DFT results

Within harmonic transition-state theory on optB88-vdW//rev-vdW-DF2, the surface reaction RhCl(CO)_ads → RhCl_ads + CO_ads on Rh(211) with an O precoverage of 15.0 × 10¹⁴ atoms/cm² (1.07 nm² cell) (remark: the same calculation in rev-vdW-DF2 missed its lab check on clean surfaces' barriers; the surface itself rearranges; the layer rearranges into a higher form than its reference, and a lower one may exist; the search may have missed a lower arrangement of the layer) is found to have a base-10 logarithm of the forward reaction rate constant in s⁻¹ at 200 °C of -8.9, a base-10 logarithm of the forward reaction rate constant in s⁻¹ at 300 °C of -4.9 and a base-10 logarithm of the forward reaction rate constant in s⁻¹ at 400 °C of -2.0.